Relaxed structures from a DFT study of interstitial H in amorphous In-Ga-Mg oxide (In:Ga:Mg = 1:1:1)

They can include metastable forms and reference structures, such as a clean host or a free molecule. Learned potentials proposed many of the starting structures, and made any amorphous part.

A periodic cell (Ga22HIn22Mg22O88, charge -1), relaxed in r2SCAN:
155
Lattice="12.3626 0 0 0 12.3626 0 0 0 12.3626" pbc="T T T"
O 11.519 3.958 0.015
O 3.022 11.134 0.005
Mg 2.806 2.903 0.228
O 4.954 3.408 0.499
In 3.089 9.078 0.571
Ga 5.075 5.23 0.705
O 6.681 6.123 0.715
Ga 10.657 5.415 0.991
O 8.994 4.491 1.111
Ga 0.179 8.213 1.113
O 10.905 9.068 1.14
O 4.999 8.4 1.235
In 6.806 9.667 1.217
Mg 4.296 11.984 1.23
O 5.949 0.641 1.279
O 0.1 6.381 1.268
Mg 11.114 11.059 1.269
O 0.696 11.536 1.421
Mg 12.287 2.893 1.587
O 8.328 8.22 1.59
O 8.331 11.161 1.566
O 3.469 1.38 1.669
Mg 1.959 5.439 1.824
O 9.939 1.904 1.935
O 1.814 3.533 1.881
In 8.014 0.905 2.021
Ga 5.195 2.252 1.956
O 3.985 5.926 2.038
O 1.704 8.932 2.133
Mg 7.927 6.208 2.245
O 7.019 2.628 2.549
O 9.973 6.443 2.638
Ga 9.949 8.269 2.578
O 11.41 4.362 2.696
Ga 1.787 10.791 2.709
Ga 4.921 7.367 2.844
O 3.652 10.941 2.797
Mg 9.437 3.688 2.894
O 10.702 11.308 3.135
O 0.144 1.849 3.295
In 2.265 2.055 3.294
O 6.487 10.015 3.347
Ga 8.812 10.913 3.329
Ga 11.76 6.154 3.381
O 11.826 8.102 3.508
O 4.698 3.101 3.582
O 1.318 6.132 3.71
O 6.557 7.121 3.683
In 10.707 0.936 3.813
O 7.944 4.735 3.799
Mg 1.587 8.098 3.891
O 8.541 0.231 4.044
O 3.719 8.083 4.019
O 9.297 9.291 3.984
Ga 6.545 3.421 4.136
Ga 5.027 10.838 4.097
O 0.876 10.555 4.259
Mg 12.069 3.524 4.415
Mg 11.337 9.844 4.364
O 5.571 0.117 4.741
O 10.115 2.841 4.695
Mg 7.504 8.761 4.661
O 2.412 0.552 4.848
Mg 3.84 4.345 4.85
O 1.839 3.429 4.927
Ga 7.345 5.925 5.091
O 11.484 5.414 5.177
O 5.812 4.88 5.364
Ga 0.928 11.967 5.48
Mg 7.39 0.315 5.631
O 11.606 0.371 5.712
O 7.223 2.46 5.653
O 8.415 7.248 5.68
Ga 3.634 8.557 5.781
O 4.559 10.156 5.829
In 1.125 5.918 5.857
O 1.832 8.235 5.867
In 4.13 0.814 6.046
O 7.591 10.307 6.004
Ga 8.961 3.116 6.083
O 3.137 5.619 6.157
O 11.062 9.555 6.219
O 4.12 2.933 6.346
Ga 2.222 2.992 6.723
In 10.239 6.282 6.655
O 8.436 4.785 6.756
O 1.341 11.019 6.992
In 5.925 3.762 7.142
In 0.408 9.033 7.209
O 8.384 0.274 7.348
O 0.884 4.122 7.281
O 0 6.902 7.364
O 4.316 7.848 7.4
In 9.371 9.81 7.377
In 6.052 10.532 7.412
In 10.457 0.519 7.543
H 5.319 7.779 7.503
O 2.57 1.378 7.646
O 9.902 2.629 7.626
O 5.454 0.371 7.669
Ga 3.753 6.085 7.793
O 9.647 7.702 8.02
Mg 11.709 3.255 8.22
In 7.461 7.261 8.181
O 12.202 1.314 8.54
O 4.816 4.846 8.553
O 10.701 5.047 8.588
O 7.714 9.463 8.571
O 10.59 11.094 8.598
O 6.966 2.916 8.683
Mg 0.503 5.513 8.724
In 1.361 12.147 8.673
Mg 7.155 0.871 8.787
In 8.75 4.106 9.003
O 2.435 6.194 9.104
O 0.807 9.358 9.217
In 4.104 1.257 9.254
O 5.487 10.385 9.376
O 8.278 6.057 9.798
O 3.076 11.978 9.795
O 0.433 3.702 9.912
In 10.353 6.851 9.906
Ga 7.117 10.05 10.209
Mg 3.383 4.884 10.326
In 1.781 7.852 10.278
In 11.527 10.285 10.31
O 3.776 2.949 10.428
O 7.838 11.802 10.355
O 5.88 1.243 10.456
O 0.093 6.433 10.455
O 10.203 8.804 10.562
O 0.482 11.954 10.644
O 10.167 1.787 10.746
In 12.217 1.798 10.654
In 5.892 3.426 10.7
Mg 4.112 10.582 10.68
O 7.948 3.714 11.029
O 3.763 8.525 11.021
Ga 9.346 0.188 11.2
O 4.968 5.613 11.232
Ga 0.463 4.844 11.406
O 7.238 8.761 11.515
Mg 5.585 7.52 11.674
Ga 6.549 0.221 11.831
Mg 8.139 5.501 11.83
O 10.515 11.385 11.858
O 2.203 4.91 11.984
O 9.872 6.505 12.011
O 1.116 8.789 12.003
O 5.677 10.95 12.144
O 1.2 1.638 12.241
Mg 9.281 8.424 12.203
Ga 1.483 12.143 12.213
O 8.144 1.131 12.286
Mg 9.29 2.85 12.322

A periodic cell (Ga22HIn22Mg22O88, charge -1), relaxed in HSE06:
155
Lattice="12.3626 0 0 0 12.3626 0 0 0 12.3626" pbc="T T T"
O 11.534 3.969 0.037
O 3.044 11.119 0.011
Mg 2.791 2.906 0.249
O 4.934 3.415 0.499
In 3.098 9.065 0.557
Ga 5.069 5.236 0.695
O 6.682 6.114 0.717
Ga 10.654 5.421 0.99
O 8.999 4.488 1.109
O 10.925 9.062 1.135
Ga 0.195 8.202 1.152
O 4.999 8.408 1.233
In 6.805 9.669 1.213
Mg 4.288 11.997 1.249
O 5.928 0.665 1.261
O 0.102 6.372 1.297
Mg 11.155 11.046 1.253
O 0.725 11.529 1.398
Mg 12.259 2.933 1.623
O 8.333 8.235 1.577
O 8.294 11.181 1.568
O 3.462 1.392 1.716
Mg 1.955 5.43 1.835
O 1.79 3.527 1.887
In 7.995 0.914 2.027
O 9.917 1.909 1.958
Ga 5.181 2.27 1.963
O 3.975 5.945 2.015
O 1.731 8.938 2.145
Mg 7.926 6.217 2.239
O 6.999 2.616 2.563
O 9.975 6.453 2.624
Ga 9.953 8.275 2.561
O 11.391 4.37 2.72
Ga 1.797 10.787 2.707
Ga 4.92 7.369 2.836
O 3.656 10.965 2.822
Mg 9.43 3.694 2.9
O 10.707 11.323 3.107
O 0.127 1.86 3.305
In 2.237 2.058 3.309
O 6.481 10.007 3.345
Ga 8.829 10.924 3.304
Ga 11.758 6.16 3.38
O 11.841 8.109 3.483
O 4.707 3.146 3.584
O 1.313 6.125 3.724
O 6.555 7.12 3.672
In 10.695 0.942 3.811
O 7.931 4.738 3.789
Mg 1.609 8.079 3.89
O 8.539 0.226 4.039
O 3.729 8.068 4.028
O 9.31 9.307 3.958
Ga 6.541 3.437 4.139
Ga 5.04 10.841 4.107
O 0.868 10.592 4.248
Mg 12.045 3.53 4.431
Mg 11.346 9.849 4.353
Mg 7.524 8.758 4.645
O 10.107 2.839 4.709
O 5.568 0.117 4.764
O 2.398 0.581 4.887
O 1.838 3.425 4.934
Mg 3.84 4.342 4.874
Ga 7.346 5.935 5.079
O 11.478 5.425 5.178
O 5.82 4.894 5.383
Ga 0.916 11.974 5.49
Mg 7.387 0.361 5.617
O 8.458 7.234 5.623
O 11.585 0.363 5.707
O 7.221 2.481 5.653
Ga 3.637 8.571 5.778
O 4.581 10.152 5.835
In 1.113 5.905 5.859
O 1.837 8.258 5.861
O 7.61 10.265 6.02
In 4.13 0.823 6.055
Ga 8.959 3.114 6.099
O 3.111 5.604 6.173
O 11.067 9.528 6.206
O 4.12 2.933 6.359
In 10.227 6.273 6.65
Ga 2.217 2.987 6.727
O 8.459 4.788 6.76
O 1.309 11.028 7.008
In 5.913 3.781 7.15
In 0.406 9.024 7.202
O 8.367 0.297 7.33
O 0.869 4.103 7.281
O 0.009 6.893 7.354
O 4.311 7.84 7.383
In 9.369 9.766 7.354
In 6.082 10.539 7.41
In 10.441 0.51 7.531
H 5.3 7.782 7.494
O 9.894 2.618 7.641
O 5.441 0.374 7.673
O 2.575 1.386 7.662
Ga 3.739 6.091 7.795
O 9.639 7.682 8.014
Mg 11.697 3.244 8.231
In 7.452 7.265 8.211
O 12.184 1.293 8.547
O 4.832 4.883 8.542
O 10.692 5.044 8.591
O 7.73 9.469 8.586
O 10.56 11.078 8.557
O 6.967 2.934 8.671
Mg 0.495 5.504 8.718
In 1.371 12.164 8.673
Mg 7.153 0.887 8.775
In 8.741 4.126 8.992
O 2.432 6.191 9.114
O 0.772 9.319 9.215
In 4.116 1.244 9.26
O 5.501 10.403 9.363
O 8.287 6.057 9.806
O 3.073 11.983 9.809
O 0.412 3.68 9.914
In 10.356 6.84 9.905
Ga 7.122 10.067 10.212
Mg 3.402 4.888 10.329
In 1.77 7.843 10.276
In 11.489 10.293 10.265
O 5.892 1.242 10.449
O 3.826 2.964 10.377
O 7.85 11.812 10.367
O 0.092 6.41 10.451
O 10.222 8.782 10.561
O 0.477 11.918 10.626
In 12.225 1.778 10.652
In 5.903 3.416 10.698
Mg 4.129 10.578 10.675
O 10.194 1.768 10.806
O 7.945 3.714 11.021
O 3.763 8.53 11.006
Ga 9.344 0.184 11.238
O 4.974 5.627 11.233
Ga 0.467 4.824 11.396
O 7.233 8.769 11.51
Mg 5.587 7.529 11.669
Ga 6.548 0.227 11.832
Mg 8.14 5.497 11.832
O 10.51 11.36 11.854
O 2.204 4.875 11.973
O 9.872 6.499 12.008
O 1.16 8.71 12.036
O 5.695 10.954 12.141
O 1.265 1.606 12.17
Mg 9.284 8.416 12.19
Ga 1.505 12.116 12.177
O 8.139 1.136 12.3
Mg 9.282 2.85 12.329

A periodic cell (Ga22HIn22Mg22O88, charge -1), relaxed in r2SCAN:
155
Lattice="12.3626 0 0 0 12.3626 0 0 0 12.3626" pbc="T T T"
O 11.558 3.927 0.022
O 4.879 3.394 0.418
Mg 2.731 2.915 0.453
Ga 5.076 5.264 0.637
In 3.071 9.132 0.562
O 6.732 5.984 0.707
Ga 10.682 5.393 1.016
Ga 0.154 8.196 0.967
O 9.039 4.45 1.12
O 10.883 9.026 1.147
O 5.932 0.702 1.246
O 0.125 6.373 1.186
O 4.956 8.374 1.157
In 6.764 9.612 1.173
Mg 4.275 12.039 1.189
Mg 11.055 11.026 1.267
O 0.616 11.559 1.389
Mg 12.261 2.888 1.641
O 8.316 8.189 1.558
O 8.261 11.133 1.572
O 3.449 1.423 1.684
Mg 1.954 5.476 1.892
In 7.967 0.899 2.044
O 9.916 1.884 1.962
Ga 5.183 2.294 1.973
O 1.751 3.579 1.994
O 3.966 5.92 1.978
O 1.603 8.945 2.061
Mg 7.897 6.171 2.259
O 6.994 2.672 2.573
Ga 9.908 8.257 2.602
O 11.411 4.385 2.718
O 9.966 6.43 2.654
Ga 1.705 10.808 2.665
O 3.562 10.957 2.686
Ga 4.852 7.389 2.791
Mg 9.427 3.696 2.938
O 10.647 11.245 3.143
O 0.147 1.83 3.321
O 6.334 9.974 3.292
Ga 8.762 10.855 3.317
In 2.29 2.088 3.358
Ga 11.732 6.162 3.456
O 4.635 3.035 3.639
O 6.501 7.083 3.602
O 11.724 8.097 3.619
O 1.296 6.184 3.69
In 10.685 0.914 3.825
Mg 1.483 8.156 3.838
O 7.961 4.774 3.881
O 3.636 8.143 3.934
O 8.518 0.169 4.038
O 9.135 9.211 4.035
Ga 4.925 10.916 4
O 0.831 10.566 4.235
Ga 6.554 3.323 4.256
Mg 12.103 3.515 4.434
Mg 11.279 9.853 4.415
O 5.554 0.204 4.55
O 10.168 2.848 4.703
Mg 7.246 8.803 4.687
O 2.425 0.551 4.821
O 1.872 3.481 4.976
Mg 3.89 4.346 4.965
Ga 7.142 5.934 5.08
O 11.615 5.382 5.227
O 5.824 4.697 5.408
Ga 0.956 11.969 5.47
Mg 7.321 0.215 5.62
O 7.377 2.312 5.598
O 11.643 0.402 5.703
Ga 3.514 8.658 5.697
O 4.261 10.393 5.682
O 1.705 8.28 5.799
In 1.295 5.966 5.859
In 4.187 0.843 5.954
O 7.299 10.379 5.99
Ga 8.963 3.141 6.059
O 7.386 7.39 6.121
O 3.312 5.818 6.2
O 10.913 9.737 6.281
O 4.099 2.966 6.49
O 8.652 4.877 6.733
Ga 2.21 2.938 6.759
In 10.506 6.047 6.845
O 1.257 11.002 6.991
O 4.463 8.249 7.202
In 0.274 9.037 7.181
O 8.515 0.072 7.285
O 0.944 4.128 7.318
In 5.692 10.169 7.349
In 9.17 10.219 7.317
O 0.133 6.863 7.441
In 10.567 0.564 7.542
O 5.485 0.326 7.561
O 2.545 1.277 7.555
O 9.927 2.625 7.624
In 5.523 4.172 7.58
Ga 4.181 6.497 7.792
O 9.789 7.614 7.929
In 7.711 7.279 8.185
Mg 11.781 3.268 8.271
O 7.685 9.363 8.495
Mg 7.16 0.804 8.642
O 12.271 1.353 8.556
O 6.948 2.929 8.586
O 10.79 4.96 8.73
O 10.528 11.199 8.717
In 1.384 12.118 8.678
Mg 0.776 5.492 8.752
In 8.76 4.03 8.962
In 4.187 1.259 9.05
O 2.712 6.29 9.072
O 5.803 7.174 9.234
O 0.781 9.393 9.163
O 5.489 10.443 9.366
O 4.184 3.278 9.62
H 5.893 6.276 9.592
O 8.326 5.986 9.744
O 3.1 12.098 9.811
O 0.598 3.696 9.946
In 10.462 6.795 9.916
Ga 7.131 10.06 10.122
In 1.841 7.929 10.185
In 11.528 10.265 10.315
O 7.838 11.813 10.265
Mg 3.354 4.901 10.37
O 0.246 6.411 10.446
O 5.822 1.211 10.466
O 10.235 8.737 10.538
O 0.469 11.967 10.642
In 12.258 1.815 10.671
Mg 4.125 10.685 10.687
O 10.212 1.762 10.766
In 5.997 3.309 10.755
O 8.021 3.662 11.018
O 3.72 8.65 10.978
Ga 9.362 0.154 11.132
O 4.981 5.604 11.164
Mg 5.498 7.635 11.267
Ga 0.509 4.833 11.45
O 7.251 8.81 11.465
Ga 6.56 0.2 11.82
Mg 8.187 5.449 11.839
O 10.459 11.31 11.848
O 1.085 8.852 11.903
O 2.264 4.78 12.008
O 9.912 6.463 11.993
Mg 9.269 8.399 12.176
O 5.645 10.973 12.152
Ga 1.453 12.154 12.211
O 8.165 1.071 12.275
O 1.234 1.653 12.257
O 2.995 11.176 12.343
Mg 9.333 2.794 12.354

A periodic cell (Ga22HIn22Mg22O88, charge -1), relaxed in HSE06:
155
Lattice="12.3626 0 0 0 12.3626 0 0 0 12.3626" pbc="T T T"
Mg 9.328 2.791 0.005
O 11.58 3.94 0.043
O 4.885 3.418 0.409
Mg 2.726 2.916 0.451
In 3.073 9.116 0.533
Ga 5.076 5.294 0.628
O 6.75 5.948 0.728
Ga 10.685 5.398 1.016
Ga 0.168 8.191 0.998
O 9.057 4.441 1.12
O 10.898 9.024 1.145
O 5.915 0.723 1.24
O 0.113 6.377 1.239
O 4.941 8.396 1.169
In 6.752 9.61 1.168
Mg 11.092 11.015 1.247
Mg 4.266 12.052 1.208
O 0.639 11.553 1.365
O 8.317 8.207 1.548
O 8.216 11.15 1.571
O 3.448 1.446 1.707
Mg 12.252 2.929 1.669
Mg 1.954 5.473 1.909
O 9.892 1.884 1.983
Ga 5.178 2.321 1.969
O 1.745 3.578 1.99
O 3.959 5.939 1.965
In 7.949 0.909 2.054
O 1.623 8.956 2.068
Mg 7.9 6.175 2.261
O 6.986 2.67 2.58
O 9.961 6.439 2.649
Ga 9.911 8.263 2.59
O 11.399 4.393 2.738
Ga 1.711 10.807 2.659
O 3.555 11.002 2.72
Ga 4.836 7.403 2.79
Mg 9.423 3.703 2.946
O 10.652 11.258 3.114
O 0.139 1.842 3.322
O 6.31 9.964 3.292
Ga 8.779 10.865 3.284
In 2.276 2.093 3.365
Ga 11.733 6.174 3.447
O 4.648 3.065 3.639
O 6.487 7.09 3.597
O 11.725 8.108 3.606
O 1.294 6.188 3.7
In 10.681 0.923 3.816
Mg 1.488 8.152 3.837
O 7.949 4.783 3.885
O 3.628 8.137 3.947
O 8.52 0.16 4.03
O 9.134 9.228 4.01
Ga 4.922 10.915 4.018
O 0.825 10.6 4.226
Ga 6.554 3.333 4.258
Mg 12.09 3.525 4.443
Mg 11.284 9.867 4.406
O 5.543 0.197 4.586
O 10.168 2.847 4.714
Mg 7.252 8.811 4.675
O 2.412 0.595 4.871
O 1.87 3.48 4.974
Mg 3.892 4.343 4.98
Ga 7.111 5.952 5.061
O 11.613 5.396 5.224
O 5.827 4.699 5.427
Ga 0.949 11.975 5.479
Mg 7.322 0.221 5.607
O 7.384 2.316 5.588
O 11.624 0.391 5.691
Ga 3.5 8.653 5.703
O 4.269 10.373 5.699
O 1.689 8.299 5.797
In 1.285 5.967 5.852
In 4.189 0.86 5.977
O 7.288 10.366 6.001
Ga 8.964 3.134 6.07
O 7.406 7.386 6.112
O 3.289 5.813 6.194
O 10.896 9.719 6.269
O 4.09 2.971 6.497
Ga 2.202 2.937 6.753
O 8.678 4.859 6.759
In 10.524 6.013 6.861
O 1.22 11.013 7.009
O 4.455 8.225 7.194
In 0.25 9.03 7.177
O 8.509 0.074 7.269
O 0.927 4.11 7.312
In 5.692 10.117 7.344
In 9.153 10.244 7.285
O 0.147 6.848 7.431
In 10.564 0.564 7.528
O 5.461 0.373 7.588
O 2.546 1.301 7.589
O 9.921 2.606 7.637
In 5.516 4.163 7.593
Ga 4.167 6.473 7.779
O 9.818 7.574 7.939
In 7.749 7.279 8.174
Mg 11.776 3.253 8.284
O 7.72 9.358 8.492
Mg 7.152 0.812 8.627
O 12.255 1.333 8.564
O 6.95 2.943 8.586
O 10.789 4.941 8.74
Mg 0.779 5.476 8.743
O 10.512 11.195 8.677
In 1.396 12.135 8.677
In 8.755 4.042 8.955
In 4.183 1.27 9.076
O 2.713 6.282 9.074
O 5.842 7.166 9.198
O 0.735 9.345 9.163
O 5.508 10.431 9.346
H 5.934 6.273 9.557
O 4.21 3.282 9.653
O 8.337 5.982 9.738
O 3.103 12.098 9.815
O 0.581 3.663 9.942
In 10.469 6.781 9.923
Ga 7.154 10.07 10.107
In 1.834 7.915 10.171
In 11.486 10.273 10.27
O 7.849 11.82 10.269
Mg 3.383 4.917 10.383
O 0.246 6.384 10.438
O 5.827 1.206 10.472
O 10.251 8.719 10.547
O 0.47 11.929 10.625
In 12.264 1.789 10.67
Mg 4.146 10.689 10.678
O 10.235 1.745 10.825
In 6.014 3.284 10.771
O 3.717 8.668 10.94
O 8.022 3.66 11.015
Ga 9.354 0.156 11.168
O 4.971 5.674 11.177
Mg 5.485 7.667 11.182
Ga 0.519 4.804 11.43
O 7.24 8.822 11.452
Ga 6.555 0.201 11.832
Mg 8.189 5.441 11.845
O 10.455 11.294 11.841
O 1.142 8.761 11.932
O 2.264 4.762 11.992
O 9.911 6.456 11.991
O 1.292 1.625 12.193
Mg 9.266 8.389 12.167
O 5.651 10.978 12.153
Ga 1.475 12.133 12.179
O 8.155 1.075 12.289
O 3.013 11.162 12.35

A periodic cell (Ga22In22Mg22O88), relaxed in r2SCAN:
154
Lattice="12.3626 0 0 0 12.3626 0 0 0 12.3626" pbc="T T T"
Mg 9.345 2.799 0.045
O 11.569 3.911 0.049
O 4.854 3.406 0.412
Mg 2.739 2.921 0.475
In 3.157 9.041 0.492
Ga 5.05 5.291 0.674
O 6.728 5.895 0.832
Ga 10.694 5.402 1.048
Ga 0.213 8.189 1.026
O 10.927 9.022 1.089
In 6.767 9.562 1.079
O 5.877 0.657 1.232
O 9.072 4.446 1.157
O 0.134 6.362 1.243
Mg 11.113 11.025 1.244
O 0.703 11.542 1.327
Mg 4.171 12.126 1.322
O 4.954 8.531 1.358
O 8.322 8.189 1.509
O 8.237 11.105 1.521
Mg 12.155 2.907 1.712
O 3.475 1.513 1.84
Mg 1.937 5.469 1.932
O 3.904 6.039 1.941
In 7.985 0.841 2.024
O 9.947 1.877 1.951
Ga 5.228 2.356 1.955
O 1.668 3.566 1.96
O 1.693 8.939 2.066
Mg 7.864 6.218 2.347
Ga 9.933 8.267 2.537
O 7.059 2.597 2.567
O 9.948 6.449 2.684
Ga 1.739 10.779 2.654
O 11.381 4.404 2.768
O 3.579 11.039 2.808
Mg 9.4 3.684 2.944
Ga 4.848 7.418 2.871
O 10.6 11.225 3.097
O 6.48 10.065 3.338
Ga 8.666 10.803 3.293
O 0.085 1.836 3.375
In 2.193 2.125 3.394
O 4.796 3.392 3.51
Ga 11.739 6.183 3.469
O 11.776 8.109 3.529
O 1.325 6.182 3.739
O 6.487 7.075 3.682
In 10.634 0.872 3.829
Mg 1.509 8.148 3.843
O 7.912 4.784 3.887
O 8.489 0.142 4.031
O 3.658 8.197 4.035
O 9.16 9.173 3.995
Ga 5.032 10.974 4.008
Ga 6.58 3.426 4.165
O 0.809 10.565 4.203
Mg 11.254 9.833 4.373
Mg 12.039 3.534 4.474
O 5.559 0.267 4.643
O 10.111 2.832 4.7
Mg 7.29 8.75 4.673
O 2.293 0.615 4.891
O 1.811 3.56 4.949
Mg 3.973 4.422 5.005
O 11.613 5.409 5.243
Ga 7.251 5.876 5.272
Ga 0.852 11.948 5.455
Mg 7.35 0.213 5.649
O 7.327 2.42 5.646
O 11.524 0.308 5.713
O 5.879 4.693 5.671
Ga 3.429 8.873 5.719
O 4.313 10.545 5.736
O 1.693 8.28 5.806
In 1.327 5.928 5.881
In 4.04 0.585 6.043
O 7.419 10.307 6.041
Ga 8.996 3.199 6.092
O 4.016 2.842 6.224
O 7.335 7.439 6.183
O 10.937 9.552 6.228
O 3.364 5.759 6.354
O 8.651 4.99 6.596
Ga 2.197 2.907 6.692
In 10.531 6.104 6.851
O 1.29 10.987 6.957
In 5.851 3.13 7.152
In 0.296 9.024 7.192
O 8.394 0.212 7.333
O 0.95 4.097 7.314
O 4.27 8.423 7.275
In 9.22 9.83 7.382
In 5.842 9.881 7.353
O 0.157 6.844 7.464
In 10.429 0.507 7.552
O 5.462 0.924 7.607
O 2.501 1.298 7.617
O 9.941 2.673 7.625
Ga 4.089 6.648 7.806
O 9.708 7.63 7.931
In 7.629 7.093 8.236
Mg 11.801 3.213 8.257
O 12.174 1.268 8.559
O 7.566 9.211 8.592
O 10.495 11.054 8.595
O 7.124 2.935 8.719
O 10.805 4.97 8.712
In 1.341 12.096 8.658
Mg 7.111 0.701 8.774
Mg 0.757 5.447 8.765
O 5.642 6.648 8.79
O 2.69 6.277 9.08
In 4.067 1.344 9.195
In 8.901 3.959 9.154
O 0.766 9.386 9.18
O 5.544 10.736 9.199
O 4.294 3.406 9.387
O 8.379 5.95 9.808
O 3.047 12.089 9.843
O 0.558 3.647 9.936
In 10.472 6.77 9.95
In 1.832 7.904 10.167
Ga 7.033 10.127 10.208
O 7.887 11.837 10.248
Mg 3.394 4.892 10.33
In 11.468 10.271 10.28
O 5.768 1.305 10.524
O 0.239 6.373 10.46
O 10.218 8.721 10.505
Mg 4.185 10.677 10.604
O 0.454 11.897 10.625
In 12.275 1.762 10.684
In 6.011 3.452 10.696
Mg 5.522 7.397 10.707
O 10.218 1.789 10.781
O 3.821 8.61 10.848
O 8.039 3.672 11.113
Ga 9.347 0.185 11.169
O 5.023 5.531 11.182
O 7.16 8.639 11.332
Ga 0.523 4.781 11.451
Ga 6.529 0.269 11.831
O 10.459 11.331 11.838
Mg 8.183 5.449 11.948
O 1.21 8.746 11.944
O 5.866 10.9 11.892
O 2.287 4.735 11.953
O 9.929 6.456 12.02
O 1.453 1.57 12.081
Mg 9.26 8.365 12.132
Ga 1.563 12.07 12.11
O 8.15 1.099 12.289
O 3.137 11.131 12.352
